Calculated properties

## slab model of the tetragonal Hf₀.₅Zr₀.₅O₂ (110) surface (P42/nmc, free-standing, 6 cation layers), orientation given in the axes of a 3.6 × 3.6 × 5.2 Å cell, Hf planes alternating with Zr planes, 2 HCl per surface, in-plane cell area 26 Å²
one-shot HSE06 on r²SCAN+rVV10 orbitals and geometries results
remark: not checked against measurements; the bare film is only metastable; it may have no barrier to the lower form; only metastable
reaction energy per HCl taken up by the bare film (negative if exothermic): -1.409 eV

## freestanding ZrO₂ membrane with (011) faces and 8 cation layers, derived from the polar oIII polymorph (Pca2_1), polar axis c, with 1 × (O added as a peroxide) on each face per 38 Å² cell, faces named by its polarization as cut
r²SCAN on r²SCAN+rVV10 geometries results
remark: not checked against measurements; the film left that phase as it relaxed, and what it became depends on the search; the bare film is only metastable
chemisorption energy per O from O₂ as a peroxo species on the bare film (negative when favoured): -0.734 eV

## freestanding HfO₂ membrane with (101) faces and 4 cation layers, derived from the polar oIII polymorph (Pca2_1), polar axis along c, 1×2 supercell, 1 O²⁻ transferred from the negative to the positive surface per 73 Å²
LDA on r²SCAN+rVV10 geometries results
remark: not checked against measurements; the bare film is only metastable; it may have no barrier to the lower form; only metastable
energy change relative to the bare film per pair of surface charges added (negative = favorable): -0.165 eV